Calculated properties

Compound & Space group & System & Method & Remark & Calculated smallest direct gap [eV] \\
\hline
AlAs & - & (10$\bar{1}$0) slab, thickness of about 14 Å, with substitution of the outermost As by N & hybrid DFT (HSE06) & - & 1.646 \\
InGaTe$_{2}$ & P6$_{3}$mc, #186 & - & DFT-LDA & doubtful: the gap is so narrow that the bands may be crossed or inverted & 0.114 \\